{"formula": "Al4La4O15SrTi", "sg": "Cmmm", "xc": "DFT-r2SCAN", "compression modulus [GPa]": 206}
{"formula": "intermetallic MgPd4", "sg": "I4/m", "xc": "DFT-r2SCAN", "compression modulus [GPa]": 151}
{"formula": "titanium iridium silicide (Ti3Ir2Si3)", "sg": "Cmcm", "xc": "DFT-r2SCAN", "imaginary part of the dielectric constant due to interband transitions at 3 eV": 15, "imaginary part of the dielectric constant due to interband transitions at 5 eV": 11}
{"formula": "intermetallic MnFe2", "sg": "I4_1/amd", "xc": "DFT-r2SCAN", "imaginary part of the dielectric constant due to interband transitions at 3 eV": 16, "imaginary part of the dielectric constant due to interband transitions at 5 eV": 6.0}
{"formula": "calcium iridium germanide (CaIrGe2)", "sg": "Cmcm", "xc": "DFT-r2SCAN", "real part ε1 of the complex permittivity for 633 nm light": -4.0, "imaginary part of the dielectric function at 633 nm": 12}
{"formula": "AgAuF3", "sg": "P21/c", "xc": "DFT-r2SCAN", "number of electrons in occupied 4d states per Ag atom": 9.9, "silver 4d band centre (filled states only, valence band top at zero) [eV]": -0.70, "number of electrons in occupied 5d states per Au atom": 9.1, "gold 5d band centre (filled states only, valence band top at zero) [eV]": -3.50, "number of electrons in occupied 2p states per F atom": 5.6, "fluorine 2p band centre (filled states only, valence band top at zero) [eV]": -3.92}
{"formula": "Hf3Mn2Ga", "sg": "P4/mmm", "xc": "DFT-r2SCAN", "L*": 78, "CIELAB a*": 0.00, "CIELAB b*": -2, "C* value in CIELAB color space": 2}
{"formula": "tungsten telluride (W3Te4)", "sg": "R-3", "xc": "r2SCAN+rVV10", "product of resistivity and electron mean free path along the least favourable axis [×10⁻¹⁶ Ω m²]": 121}
{"formula": "yttrium aluminum telluride (Y6AlTe5)", "sg": "C2/m", "xc": "r2SCAN+rVV10", "wavelength of the dip in reflectivity [nm]": 420, "dip reflectivity R_dip [%]": 23}
{"formula": "CaLaNiAu", "sg": "Amm2", "xc": "DFT-r2SCAN", "ħω_p [eV]": 3.77, "rms Fermi velocity ⟨v_F²⟩^(1/2) [×10⁵ m/s]": 4.16, "bulk resistivity × electron mean free path [×10⁻¹⁶ Ω m²]": 15.7, "minimum plasma frequency [eV]": 2.88, "largest principal plasma frequency [eV]": 4.22, "product of resistivity and electron mean free path along the most favourable axis [×10⁻¹⁶ Ω m²]": 13.6}
{"formula": "C12H12N2O4", "sg": "P-1", "xc": "r2SCAN+rVV10", "mean Bader charge on carbon atoms [e]": 0.43, "mean Bader charge on hydrogen atoms [e]": 0.22, "mean Bader charge on oxygen atoms [e]": -1.26, "mean Bader charge on nitrogen atoms [e]": -1.37}
{"formula": "AcAl(PO4)2", "sg": "C2/m", "xc": "r2SCAN with spin–orbit coupling", "spin-orbit-induced spin splitting in the valence band [meV]": 0.00, "valence-band spin-splitting coefficient α [eV Å]": 0.00, "spin splitting of the conduction band [meV]": 0.00, "spin-splitting coefficient αCB [eV Å]": 0.00}